Relaxed structures from a DFT study of N on O's site near the interface of amorphous HfO2 on amorphous In3GaZn2O8

They can include metastable forms and reference structures, such as a clean host or a free molecule. Learned potentials proposed many of the starting structures, and made any amorphous part.

A periodic cell (Ga10Hf40In30NO159Zn20, charge +3), relaxed in r2SCAN:
260
Lattice="11 0 0 0 11 0 0 0 26.6804" pbc="T T T"
O 4.348 5.739 0.347
In 1.714 9.238 0.252
O 5.056 -0.001 0.515
Ga 0.828 4.069 0.739
O 3.46 8.257 0.748
In 9.623 1.817 0.924
O 10.503 5.386 0.915
Zn 5.042 1.859 1.064
O 0.401 7.777 1.146
O 6.995 5.295 1.429
Zn 6.902 7.382 1.408
O 7.395 9.65 1.487
O 8.846 7.34 1.641
In 9.606 9.392 1.768
In 1.888 0.945 1.94
O 0.58 2.6 1.919
O 0.69 10.213 1.899
O 1.94 5.051 1.969
In 4.864 9.503 1.962
In 3.639 6.517 2.115
Zn 7.192 0.415 2.261
In 8.873 5.244 2.322
O 9.218 0.404 2.447
O 3.565 2.145 2.43
Zn 5.854 4.122 2.396
Ga 0.721 6.435 2.413
O 6.402 2.279 2.47
O 9.151 3.197 2.789
O 5.385 7.603 2.763
O 3.118 10.402 2.938
Zn 3 3.794 3.251
O 2.094 7.302 3.363
O 4.583 5.024 3.499
O 5.763 10.704 3.571
O 10.497 5.879 3.67
In 1.528 9.237 3.677
Zn 4.211 0.848 3.846
Zn 7.699 2.469 3.894
O 10.264 9.1 3.895
In 10.988 3.383 3.978
O 0.663 1.291 4.294
O 7.892 5.632 4.258
In 9.931 0.142 4.457
In 5.788 6.58 4.625
In 9.22 7.389 4.584
O 1.842 3.968 4.762
O 7.981 0.704 4.858
O 7.276 8.093 4.945
In 6.631 9.95 5.341
O 3.461 1.283 5.525
O 7.049 3.163 5.622
O 9.801 3.665 5.703
O 3.892 6.983 5.725
O 1.819 9.402 5.773
Ga 8.118 4.668 5.851
In 2.629 5.331 6.089
In 1.516 0.994 6.223
O 6.353 5.561 6.407
O 10.552 0.051 6.529
O 9.927 7.801 6.508
Ga 3.322 8.535 6.532
O 4.789 9.697 6.459
In 7.678 1.46 6.79
Zn 5.476 3.63 6.8
Ga 4.277 0.418 6.943
Zn 0.2 9.182 6.909
O 7.584 10.392 7.209
O 5.626 1.583 7.274
O 3.826 4.33 7.429
O 1.06 5.55 7.414
In 10.74 3.962 7.598
O 8.803 5.206 7.586
O 0.81 2.177 7.913
Ga 9.178 7.007 7.929
O 2.762 0.26 7.959
Zn 6.075 6.469 7.985
O 8.88 2.266 8.226
O 2.807 8.117 8.27
In 10.235 0.619 8.602
O 7.584 7.557 8.717
O 6.178 3.716 8.822
O 0.363 9.767 8.821
Zn 1.494 6.728 8.904
In 7.173 9.673 9.102
Zn 5.636 1.777 9.258
Zn 2.151 1.905 9.3
In 8.123 3.976 9.302
O 10.466 7.051 9.273
In 4.215 4.5 9.498
In 2.436 9.787 9.533
O 5.314 6.378 9.73
O 5.634 10.949 9.716
O 3.945 2.474 9.822
O 10.184 4.294 9.781
O 9.042 10.187 9.933
O 2.64 5.767 10.257
Ga 10.477 8.843 10.288
O 10.402 1.374 10.517
O 2.267 0.493 10.707
O 7.493 2.415 10.836
Ga 9.936 5.978 10.798
O 1.272 8.195 10.797
In 7.036 6.998 10.994
O 8.125 5.229 11.13
In 3.837 7.274 11.072
O 6.586 8.959 11.057
O 1.767 3.046 11.183
O 3.74 9.281 11.209
O 9.213 7.679 11.329
Ga 5.325 10.26 11.493
In 10.761 3.125 11.552
In 9.155 0.344 11.837
In 3.609 1.942 11.879
N 8.125 2.361 11.892
O 4.135 4.089 12.035
Zn 0.995 0.409 12.092
In 2.139 4.836 12.175
O 10.931 5.264 12.19
O 10.717 9.812 12.193
O 5.437 0.965 12.351
O 5.401 6.738 12.463
Zn 8.142 4.193 12.919
In 1.273 8.345 12.865
O 10.699 1.584 13.07
O 7.902 10.377 13.131
Ga 5.077 5.081 13.224
O 2.622 6.653 13.163
In 9.065 8.615 13.219
O 2.5 0.926 13.465
O 5.162 9.816 13.607
O 6.481 4.082 13.795
O 10.689 7.466 13.911
O 1.216 3.891 13.954
O 7.648 7.367 13.961
Zn 5.868 8.039 13.95
Hf 6.327 0.387 14.248
Zn 3.38 10.36 14.322
O 9.277 4.445 14.414
Hf 10.986 5.54 14.431
Hf 1.09 1.989 14.685
O 2.267 8.743 14.659
O 4.317 5.274 14.92
O 5.163 1.932 15.111
Hf 3.161 6.971 15.338
O 0.6 10.839 15.325
O 8.032 0.566 15.396
Zn 9.86 0.396 15.552
Zn 8.216 6.652 15.62
O 4.91 7.958 15.653
O 10.447 2.312 15.774
Hf 5.759 3.891 15.789
O 1.493 5.896 15.834
O 2.408 2.329 16.184
O 9.964 5.917 16.24
O 5.827 10.749 16.176
O 3.137 10.681 16.263
O 7.417 2.841 16.442
O 6.851 5.465 16.422
Hf 9.24 3.813 16.474
Hf 1.447 9.651 16.744
Hf 4.287 1.203 16.847
O 7.642 7.995 16.985
Hf 5.793 8.93 17.206
O 4.565 3.437 17.34
O 2.515 7.832 17.257
Hf 7.685 0.962 17.362
O 10.799 8.275 17.369
O 9.48 10.71 17.546
O 0.121 4.113 17.579
Hf 0.631 6.392 17.682
Hf 2.011 3.309 17.883
O 9.191 2.08 18.247
O 8.615 4.658 18.206
O 5.87 1.282 18.31
Hf 9.029 8.811 18.315
Hf 7.044 6.011 18.382
O 5.319 7.387 18.441
O 4.481 9.893 18.528
O 7.226 10.06 18.522
O 1.286 10.662 18.464
O 3.321 1.87 18.665
O 2.166 5.172 18.706
O 0.862 2.137 19.094
Hf 10.465 0.575 19.227
Hf 10.043 3.687 19.45
O 5.96 4.802 19.368
Hf 3.622 8.143 19.425
Hf 5.189 2.999 19.464
O 10.668 5.866 19.5
O 8.349 7.209 19.463
O 1.493 7.712 19.725
O 10.003 9.528 19.946
Hf 2.481 0.673 20.106
Hf 5.874 10.698 20.056
O 6.798 2.415 20.481
O 4.49 1.038 20.727
O 9.804 1.943 20.692
O 8.689 4.51 20.725
Hf 1.522 5.77 20.651
O 3.619 6.551 20.665
O 2.697 9.707 20.744
O 5.056 9.024 20.915
O 0.611 0.186 20.992
O 0.47 3.987 21.036
O 4.26 3.684 21.154
Hf 9.279 6.353 21.152
Hf 0.686 9.07 21.189
O 7.302 10.654 21.398
O 2.272 1.922 21.721
O 0.094 6.981 21.863
Hf 7.466 3.46 21.977
Hf 0.287 2.134 22.093
O 8.001 7.61 22.081
Hf 4.391 5.486 22.246
O 6.406 5.186 22.393
O 2.244 5.627 22.546
Hf 3.879 9.128 22.615
Hf 4.128 2.144 22.665
Hf 8.183 9.52 22.673
O 1.936 8.56 22.824
O 10.202 9.394 22.776
O 4.183 0.024 23.117
O 8.868 5.384 23.084
O 6.176 2.344 23.242
O 8.892 2.608 23.255
O 4.777 7.363 23.284
O 4.024 4.042 23.641
O 0.59 0.661 23.716
O 0.429 3.243 23.815
Hf 7.259 6.577 23.81
Hf 1.345 6.856 23.839
O 7.265 8.634 24.275
O 8.608 10.909 24.255
Hf 9.717 4.197 24.534
O 3.2 1.821 24.562
Hf 7.516 1.693 24.668
Hf 10.499 10.236 24.681
O 6.123 0.178 24.92
O 10.925 5.897 24.912
O 3.717 9.188 24.869
O 5.75 5.791 25.001
O 2.793 6.293 25.072
O 0.567 8.486 25.245
Hf 4.118 0.109 25.262
Hf 1.167 1.885 25.261
O 8.04 3.497 25.48
O 8.398 6.257 25.513
Hf 3.849 4.313 25.612
Hf 4.481 7.373 25.6
Hf 7.271 9.887 26.08
O 10.839 0.552 26.192
O 10.594 3.118 26.198
O 9.278 9.135 26.228
O 2.168 3.484 26.295
Zn 6.764 4.679 26.296
O 5.287 3.155 26.368
Hf 10.032 7.098 26.357
O 2.377 0.299 26.512
O 7.917 0.953 26.635
O 6.026 8.29 26.569

A periodic cell (Ga10Hf40In30NO159Zn20, charge +1), relaxed in r2SCAN:
260
Lattice="11 0 0 0 11 0 0 0 26.6804" pbc="T T T"
In 1.731 9.262 0.248
O 4.363 5.763 0.33
O 5.082 0.012 0.52
Ga 0.849 4.08 0.736
O 3.48 8.284 0.745
In 9.643 1.823 0.936
O 10.527 5.4 0.904
Zn 5.094 1.868 1.101
O 0.412 7.799 1.137
O 7.019 5.301 1.429
Zn 6.921 7.392 1.411
O 7.426 9.674 1.495
O 8.865 7.349 1.611
In 9.641 9.393 1.785
O 0.627 2.608 1.92
O 0.74 10.22 1.912
In 1.933 0.954 1.996
O 1.965 5.07 1.95
In 4.882 9.533 1.98
In 3.664 6.533 2.102
Zn 7.243 0.408 2.343
In 8.905 5.253 2.321
Ga 0.745 6.454 2.4
O 9.273 0.405 2.47
O 3.623 2.139 2.486
O 6.473 2.287 2.484
Zn 5.923 4.125 2.45
O 5.4 7.627 2.749
O 9.192 3.196 2.754
O 3.163 10.425 2.998
Zn 3.043 3.816 3.241
O 2.119 7.322 3.336
O 4.609 5.048 3.468
O 5.795 10.713 3.597
O 10.524 5.909 3.656
In 1.562 9.246 3.702
Zn 7.779 2.478 3.93
O 10.303 9.098 3.897
Zn 4.248 0.857 3.956
In 0.037 3.364 3.978
O 7.915 5.626 4.225
O 0.783 1.262 4.296
In 10.002 0.148 4.49
In 5.787 6.621 4.625
In 9.248 7.383 4.605
O 1.88 3.992 4.736
O 8.042 0.709 4.881
O 7.309 8.124 4.856
In 6.655 9.949 5.367
O 7.018 3.127 5.635
O 9.782 3.632 5.623
O 3.673 1.299 5.699
O 3.873 7.024 5.687
Ga 8.075 4.667 5.839
O 1.881 9.434 5.783
In 2.633 5.352 6.103
In 1.665 0.953 6.252
O 6.351 5.583 6.326
O 10.658 0.016 6.51
O 9.92 7.823 6.523
Ga 3.38 8.565 6.573
O 4.849 9.73 6.553
In 7.686 1.462 6.834
Zn 5.474 3.6 6.861
Zn 0.268 9.135 6.931
Ga 4.434 0.45 7.222
O 7.581 10.392 7.213
O 3.795 4.303 7.423
O 1.012 5.535 7.358
O 8.821 5.184 7.523
O 5.746 1.663 7.649
In 10.712 3.903 7.563
O 0.909 2.176 7.882
Ga 9.168 6.968 7.923
O 2.801 0.225 8.021
O 9.046 2.296 8.098
Zn 6.155 6.212 8.088
O 2.761 8.096 8.255
In 10.302 0.593 8.545
O 6.226 4.22 8.695
O 7.56 7.5 8.702
O 0.384 9.719 8.831
Zn 1.447 6.682 8.881
In 7.101 9.577 9.071
In 8.124 3.88 9.343
O 10.447 7.027 9.266
Zn 2.156 1.895 9.381
In 4.215 4.5 9.492
In 2.456 9.742 9.577
O 5.427 10.729 9.626
O 10.181 4.293 9.735
Zn 5.78 1.637 9.755
O 5.196 6.464 9.791
O 8.988 10.17 9.811
O 4.03 2.482 9.887
O 2.558 5.675 10.221
Ga 10.457 8.815 10.276
O 10.649 1.157 10.48
O 7.486 2.316 10.549
O 2.384 0.45 10.763
Ga 9.859 5.946 10.793
O 1.272 8.136 10.793
In 6.944 6.955 11.021
O 8.074 5.229 11.111
In 3.693 7.188 11.143
O 6.636 8.962 11.128
O 1.617 2.947 11.213
O 9.176 7.672 11.293
O 3.672 9.193 11.316
In 10.52 3.008 11.486
Ga 5.251 10.158 11.491
In 9.001 0.378 11.598
N 8.315 2.368 11.824
In 3.567 1.941 11.934
Zn 0.923 0.415 11.983
O 4 4.08 12.117
In 1.984 4.775 12.118
O 10.663 9.78 12.115
O 5.426 0.917 12.239
O 10.851 5.242 12.191
O 5.319 6.736 12.52
Zn 7.998 3.943 12.913
In 1.206 8.342 12.857
O 2.543 6.619 13.145
In 9.014 8.65 13.147
O 7.936 10.462 13.113
O 10.682 1.463 13.153
Ga 4.935 5.098 13.286
O 2.5 0.948 13.508
O 5.142 9.844 13.619
O 6.368 4.147 13.837
O 10.617 7.471 13.902
O 1.177 3.907 13.969
O 7.607 7.462 13.988
Zn 5.81 8.048 13.959
Hf 6.322 0.411 14.194
Zn 3.348 10.361 14.326
O 9.154 4.484 14.401
Hf 10.895 5.528 14.384
Hf 1.123 2.027 14.691
O 2.197 8.767 14.653
Zn 9.78 0.652 14.83
O 4.238 5.289 15.009
O 5.146 1.928 15.094
Hf 3.09 6.988 15.346
O 8.024 0.53 15.382
O 0.472 10.898 15.375
Zn 8.188 6.649 15.582
O 10.422 2.39 15.71
O 4.85 7.979 15.656
Hf 5.749 3.895 15.793
O 1.421 5.916 15.802
O 2.414 2.346 16.206
O 9.925 5.915 16.24
O 5.823 10.747 16.152
O 3.088 10.695 16.271
O 7.412 2.829 16.422
O 6.84 5.462 16.43
Hf 9.213 3.83 16.457
Hf 1.344 9.71 16.7
Hf 4.299 1.182 16.843
O 7.62 7.965 17.011
Hf 5.781 8.93 17.188
Hf 7.743 0.93 17.328
O 2.46 7.822 17.257
O 4.562 3.418 17.36
O 10.766 8.274 17.369
O 0.121 4.12 17.585
Hf 0.607 6.397 17.646
O 9.45 10.697 17.642
Hf 2.016 3.314 17.897
O 9.21 2.096 18.233
O 8.6 4.661 18.221
O 5.901 1.273 18.306
Hf 9.011 8.813 18.325
Hf 7.034 6.019 18.378
O 5.287 7.391 18.43
O 4.464 9.905 18.513
O 7.195 10.034 18.515
O 1.264 10.667 18.475
O 3.325 1.856 18.666
O 2.16 5.187 18.704
O 0.869 2.145 19.111
Hf 10.459 0.574 19.222
Hf 5.2 2.988 19.447
Hf 10.038 3.691 19.435
O 5.948 4.805 19.369
Hf 3.595 8.155 19.391
O 10.662 5.88 19.503
O 8.323 7.204 19.486
O 1.485 7.728 19.743
O 9.995 9.494 19.983
Hf 5.878 10.701 20.034
Hf 2.473 0.676 20.1
O 6.805 2.426 20.489
Hf 1.518 5.784 20.637
O 4.496 1.044 20.724
O 9.8 1.952 20.695
O 8.701 4.514 20.737
O 3.616 6.571 20.655
O 2.699 9.718 20.744
O 5.056 9.033 20.901
O 0.606 0.193 21.002
O 0.472 3.996 21.037
O 4.262 3.687 21.144
Hf 9.284 6.36 21.141
Hf 0.683 9.078 21.19
O 7.303 10.655 21.389
O 2.278 1.925 21.724
O 0.096 6.986 21.876
Hf 7.473 3.471 21.976
Hf 0.29 2.148 22.082
O 8.013 7.621 22.09
Hf 4.395 5.492 22.219
O 6.411 5.199 22.387
O 2.253 5.634 22.536
Hf 3.891 9.137 22.598
Hf 4.138 2.149 22.653
Hf 8.193 9.532 22.668
O 1.95 8.569 22.826
O 10.212 9.398 22.792
O 4.2 0.031 23.116
O 8.87 5.39 23.091
O 6.184 2.356 23.249
O 8.902 2.618 23.258
O 4.788 7.373 23.277
O 4.037 4.055 23.632
O 0.6 0.672 23.723
O 0.437 3.25 23.816
Hf 7.268 6.591 23.807
Hf 1.356 6.865 23.827
O 8.62 10.926 24.247
O 7.273 8.653 24.274
Hf 9.731 4.209 24.533
O 3.211 1.828 24.554
Hf 7.533 1.708 24.669
Hf 10.508 10.247 24.684
O 6.139 0.195 24.926
O 10.937 5.908 24.907
O 3.732 9.206 24.87
O 5.764 5.799 24.999
O 2.809 6.312 25.062
O 0.581 8.5 25.244
Hf 4.136 0.125 25.264
Hf 1.183 1.891 25.265
O 8.05 3.515 25.479
O 8.408 6.281 25.509
Hf 3.87 4.329 25.602
Hf 4.497 7.392 25.594
Hf 7.287 9.908 26.092
O 10.863 0.555 26.202
O 10.61 3.123 26.204
O 9.292 9.155 26.228
O 2.183 3.507 26.278
Zn 6.768 4.687 26.304
O 5.29 3.159 26.379
Hf 10.043 7.116 26.352
O 2.406 0.325 26.527
O 7.949 0.967 26.626
O 6.047 8.303 26.569

A periodic cell (Ga10Hf40In30NO159Zn20, charge +4, net moment 1 μB), relaxed in r2SCAN:
260
Lattice="11 0 0 0 11 0 0 0 26.6804" pbc="T T T"
O 4.414 5.758 0.326
In 1.762 9.264 0.264
O 5.127 -0.001 0.495
Ga 0.862 4.085 0.723
O 3.513 8.275 0.726
In 9.655 1.833 0.912
O 10.539 5.394 0.879
Zn 5.092 1.862 1.073
O 0.45 7.779 1.115
O 7.036 5.3 1.395
Zn 6.94 7.388 1.412
O 7.463 9.669 1.475
O 8.89 7.345 1.577
In 9.664 9.392 1.768
O 0.625 2.613 1.89
O 0.75 10.201 1.915
In 1.916 0.95 1.998
O 1.98 5.057 1.954
In 4.888 9.52 1.957
In 3.686 6.521 2.091
Zn 7.257 0.411 2.288
In 8.917 5.252 2.291
O 9.29 0.408 2.43
O 3.613 2.144 2.434
Zn 5.936 4.122 2.413
Ga 0.772 6.452 2.397
O 6.463 2.274 2.455
O 9.192 3.196 2.712
O 5.42 7.621 2.75
O 3.168 10.412 2.972
Zn 3.052 3.806 3.245
O 2.152 7.312 3.329
O 4.622 5.03 3.452
O 5.806 10.707 3.548
O 10.547 5.882 3.641
In 1.595 9.229 3.723
Zn 4.275 0.872 3.861
Zn 7.792 2.452 3.874
In 0.036 3.392 3.923
O 10.318 9.082 3.888
O 0.777 1.268 4.231
O 7.931 5.622 4.195
In 10.013 0.14 4.44
In 5.79 6.582 4.609
In 9.262 7.367 4.594
O 8.053 0.674 4.827
O 1.889 3.916 4.765
O 7.31 8.066 4.919
In 6.662 9.924 5.288
O 3.627 1.319 5.577
O 7.036 3.091 5.575
O 9.787 3.604 5.58
Ga 8.092 4.631 5.787
O 3.893 6.936 5.757
O 1.906 9.313 5.819
In 2.643 5.273 6.132
In 1.628 1.106 6.18
O 6.332 5.471 6.275
O 10.691 0.053 6.473
O 9.939 7.847 6.508
O 4.841 9.695 6.491
Ga 3.41 8.491 6.601
In 7.697 1.444 6.762
Zn 5.485 3.566 6.793
Zn 0.263 9.177 6.887
Ga 4.381 0.425 7.033
O 7.559 10.383 7.144
O 3.804 4.198 7.446
O 1.025 5.51 7.398
O 5.71 1.603 7.498
In 10.632 3.931 7.526
O 8.822 5.201 7.464
O 2.782 0.315 7.932
O 0.86 2.226 7.878
Ga 9.189 6.96 7.876
O 9.037 2.297 8.044
Zn 6.298 6.107 8.018
O 2.919 8.102 8.401
In 10.32 0.619 8.503
O 6.3 4.156 8.72
O 7.581 7.481 8.691
O 0.422 9.756 8.821
Zn 1.436 6.687 8.88
In 7.013 9.547 8.935
Zn 2.243 1.977 9.23
O 10.442 7.01 9.254
Zn 5.693 1.483 9.509
In 8.062 3.572 9.525
In 4.297 4.45 9.486
In 2.483 9.882 9.509
O 8.976 10.069 9.647
O 5.242 10.568 9.553
O 5.29 6.441 9.669
O 10.043 4.268 9.788
O 4.062 2.429 9.853
O 2.655 5.69 10.179
Ga 10.471 8.806 10.221
O 7.356 1.834 10.392
O 10.306 1.292 10.484
O 2.205 0.544 10.693
In 3.74 7.391 10.66
O 1.306 8.065 10.747
Ga 9.832 5.952 10.765
In 6.958 7.013 10.902
O 1.753 3.081 11.059
O 6.646 9.026 11.091
In 8.561 0.387 11.238
O 8.053 5.242 11.272
O 9.154 7.671 11.271
In 10.748 3.104 11.44
O 3.585 9.264 11.408
Ga 5.223 10.172 11.486
Zn 0.692 0.423 11.828
In 3.554 1.915 11.874
O 10.685 9.758 12.007
O 4.096 4.051 12.081
In 2.131 4.846 12.067
O 10.84 5.236 12.175
O 5.395 0.896 12.256
O 5.161 6.804 12.383
N 8.614 2.431 12.711
In 1.271 8.431 12.793
O 10.796 1.693 13.018
O 7.957 10.566 13.027
In 9.031 8.75 13.08
Ga 4.971 5.155 13.206
Zn 8.053 5.324 13.247
O 2.143 6.499 13.402
O 2.539 0.969 13.485
O 7.939 2.353 13.647
O 5.214 9.848 13.638
O 7.614 7.321 13.774
Zn 5.76 8.017 13.838
O 1.243 3.936 13.948
O 6.503 4.436 13.877
O 10.608 7.607 13.907
Hf 6.343 0.441 14.205
Hf 0.22 5.702 14.272
Zn 3.395 10.398 14.271
Hf 1.129 2.016 14.597
O 2.309 8.777 14.596
O 9.317 5.175 14.926
O 4.188 5.304 14.92
O 5.177 2.009 15.056
O 0.607 10.875 15.32
Hf 3.105 7.022 15.357
O 8.023 0.39 15.453
Zn 9.857 0.399 15.479
O 10.382 2.333 15.611
Zn 7.951 6.703 15.576
O 4.91 7.962 15.623
Hf 5.692 3.973 15.783
O 1.314 6.09 15.938
O 2.407 2.346 16.161
O 3.15 10.703 16.248
O 5.796 10.823 16.163
O 7.387 2.864 16.39
Hf 9.229 3.714 16.494
O 6.68 5.561 16.495
Hf 1.466 9.74 16.729
Hf 4.282 1.257 16.806
O 7.685 8.062 16.914
Hf 5.787 8.984 17.16
O 4.504 3.491 17.334
O 2.57 7.892 17.279
Hf 7.673 0.966 17.351
O 10.789 8.24 17.357
O 0.151 4.223 17.478
O 9.503 10.785 17.588
Hf 2.045 3.358 17.838
Hf 0.885 6.581 17.913
O 8.767 4.928 18.007
O 9.195 2.212 18.167
O 5.86 1.326 18.282
Hf 9.053 8.857 18.315
Hf 7.058 6.07 18.428
O 1.292 10.731 18.445
O 5.391 7.453 18.459
O 4.518 9.923 18.518
O 7.232 10.098 18.48
O 3.315 1.888 18.647
O 2.257 5.179 18.768
O 0.846 2.235 19.036
Hf 10.487 0.649 19.22
O 6.022 4.785 19.344
Hf 10.128 3.791 19.404
Hf 5.183 3.015 19.467
O 10.746 5.917 19.53
O 8.384 7.286 19.471
Hf 3.722 8.195 19.483
O 1.569 7.709 19.689
O 10.069 9.55 19.92
Hf 5.908 10.759 20.044
Hf 2.501 0.719 20.118
O 6.812 2.398 20.447
O 9.816 2.032 20.641
O 8.661 4.577 20.57
O 4.502 1.075 20.715
Hf 1.593 5.767 20.742
O 3.676 6.593 20.716
O 2.711 9.75 20.732
O 5.088 9.079 20.917
O 0.615 0.241 20.978
O 0.48 4.032 21.041
O 4.281 3.725 21.153
Hf 9.33 6.376 21.154
Hf 0.71 9.114 21.204
O 7.358 10.657 21.355
O 2.281 1.968 21.719
Hf 7.546 3.462 21.918
O 0.165 7.013 21.855
Hf 0.276 2.16 22.113
O 8.06 7.626 22.076
Hf 4.466 5.511 22.29
O 6.472 5.188 22.363
O 2.301 5.639 22.6
Hf 3.917 9.16 22.643
Hf 4.16 2.175 22.669
Hf 8.221 9.54 22.665
O 1.98 8.595 22.816
O 10.248 9.416 22.753
O 8.934 5.363 23.002
O 4.216 0.061 23.106
O 6.235 2.366 23.18
O 8.973 2.614 23.2
O 4.836 7.395 23.278
O 0.609 0.691 23.703
O 4.087 4.055 23.652
O 0.483 3.275 23.807
Hf 7.318 6.584 23.796
Hf 1.4 6.901 23.878
O 8.656 10.928 24.219
O 7.31 8.644 24.261
Hf 9.764 4.228 24.525
Hf 7.562 1.703 24.627
O 3.233 1.841 24.553
Hf 10.536 10.254 24.687
O 6.166 0.201 24.89
O 10.977 5.918 24.895
O 3.779 9.215 24.852
O 5.801 5.806 24.971
O 2.845 6.33 25.086
O 0.62 8.513 25.235
Hf 4.163 0.139 25.267
Hf 1.209 1.898 25.261
O 8.06 3.519 25.408
O 8.474 6.23 25.446
Hf 3.886 4.33 25.622
Hf 4.548 7.397 25.597
Hf 7.31 9.916 26.082
O 10.892 0.552 26.189
O 10.621 3.122 26.171
O 9.317 9.151 26.2
O 2.196 3.51 26.273
Zn 6.786 4.663 26.28
Hf 10.07 7.119 26.349
O 5.312 3.151 26.357
O 2.431 0.321 26.518
O 7.972 0.974 26.588
O 6.087 8.302 26.562
